{"formula": "ZnCN2", "sg": "I-42d", "xc": "r2SCAN", "bulk modulus K [GPa]": 77}